Within optB88-vdW//r2SCAN+rVV10, the reaction O-H* + RuO4 → O-RuO3(OH)* on hydroxylated monoclinic HfO2(-111), with 2.3 terminal OH and 2.3 bridging OH per nm² (1.31 nm² cell) (remark: r2SCAN+rVV10 missed its lab check on barriers; a lower path may exist; the reference surface relaxed to a lower form; the surface rearranged as it relaxed) is found to have a transition-state energy relative to the separated reactants of -0.06 eV.
Within r2SCAN+rVV10, the reaction Si(OH)(OtBu)3 → Si(OtBu)3* + OH* (Si(OH)(OtBu)3 = tris(tert-butoxy)(hydroxy)silane) at a full inhibitor layer of butanethiol (bound by BuSH → C4H9S* + ½ H2; 6.1 per nm²), less one molecule per cell, on clean W(110) (1.48 nm² cell) (remark: not checked against measurements; a surface atom is drawn up, over an unknown barrier; from a constrained structure, not a true saddle; its electronic state is in doubt; the reference layer relaxed to a lower form) is found to have a transition-state energy relative to the separated reactants of 6.70 eV, an activation energy from the adsorbed state of 7.44 eV and a shift of the transition-state energy by the inhibitor, inhibited less uninhibited surface, each at its best site of 8.66 eV.
The reaction Ru(chd)(CO)3 → Ru(chd)(CO)2* + CO* (Ru(chd)(CO)3 = tricarbonyl(1,3-cyclohexadiene)ruthenium) at a full inhibitor layer of aniline (bound by aniline → C6H6N* + ½ H2; 5.4 per nm²), less one molecule per cell, on clean Cu(111) (1.48 nm² cell) was studied in rev-vdW-DF2//r2SCAN+rVV10 (remark: not checked against measurements; from a constrained structure, not a true saddle), where its transition-state energy relative to the separated reactants equals 2.59 eV, its activation energy from the adsorbed state equals 3.04 eV and its shift of the transition-state energy by the inhibitor, inhibited less uninhibited surface, each at its best site equals 3.02 eV.
The reaction Mo(CO)6 → Mo(CO)5* + CO* at a full inhibitor layer of 1-hexyne (bound by BuCCH → C6H9* + ½ H2; 5.6 per nm²), less one molecule per cell, on clean TiN(100) (1.78 nm² cell) was studied in rev-vdW-DF2//r2SCAN+rVV10 (remark: not checked against measurements; from a constrained structure, not a true saddle), where its transition-state energy relative to the separated reactants equals 1.07 eV, its activation energy from the adsorbed state equals 1.58 eV and its shift of the transition-state energy by the inhibitor, inhibited less uninhibited surface, each at its best site equals 1.64 eV.
The reaction Ru(tmm)(CO)3 → C7H5O3Ru* + H* (by C-H scission; Ru(tmm)(CO)3 = tricarbonyl(trimethylenemethane)ruthenium) at a full inhibitor layer of CF3C2H4SH (bound by CF3C2H4SH → C3H4SF3* + ½ H2; 5.7 per nm²) on clean Ru(0001) (1.57 nm² cell) was studied in rev-vdW-DF2//r2SCAN+rVV10 (remark: not checked against measurements; a surface atom is drawn up, over an unknown barrier; from a constrained structure, not a true saddle), where its transition-state energy relative to the separated reactants equals 7.48 eV, its activation energy from the adsorbed state equals 7.71 eV and its shift of the transition-state energy by the inhibitor, inhibited less uninhibited surface, each at its best site equals 10.51 eV.
Within r2SCAN+rVV10, the reaction Hf(NMe2)4 → C8H23HfN4* + H* (by C-H scission; Hf(NMe2)4 = tetrakis(dimethylamido)hafnium) at a full inhibitor layer of butanal (bound by butanal → C4H7O* + ½ H2; 5.4 per nm²), less one molecule per cell, on bare Pt(111) (1.67 nm² cell) (remark: not checked against measurements; the reference layer relaxed to a lower form) is found to have a transition-state energy relative to the separated reactants of 0.12 eV, an activation energy from the adsorbed state of 0.91 eV and a shift of the transition-state energy by the inhibitor, inhibited less uninhibited surface, each at its best site of 3.64 eV.
The reaction Al(iBu)3 → Al(iBu)2* + iBu* (Al(iBu)3 = triisobutylaluminium) at a full inhibitor layer of (dimethylamino)trimethylsilane (bound by SiMe3(NMe2) → SiC5H14N* + ½ H2; 2.0 per nm²), less one molecule per cell, on clean Mo(110) (1.54 nm² cell) was studied in optB88-vdW//r2SCAN+rVV10 (remark: not checked against measurements), where its transition-state energy relative to the separated reactants equals -1.98 eV, its activation energy from the adsorbed state equals 0.14 eV, its shift of the transition-state energy by the inhibitor, inhibited less uninhibited surface, each at its best site equals 0.56 eV and its reaction energy to the adsorbed products, relative to the separated reactants equals -2.38 eV.
Within HSE06-D3(BJ)//r2SCAN+rVV10, the reaction Mo(NMe2)3* + H2 → MoH(NMe2)2* + HNMe2 on methylated amorphous SiO2 (a model of SiOCH), with 2.8 Si-CH3 and 1.4 OH per nm², carrying the product of O-H* + Mo(NMe2)4 → O-Mo(NMe2)3* + HNMe2 (1.45 nm² cell) (remark: not checked against measurements; one patch of a glass that a learned potential made; the reference surface isn't in its lowest form; the reference surface relaxed to a lower form; the slab may have a lower form) is found to have a transition-state energy relative to the separated reactants of 1.00 eV.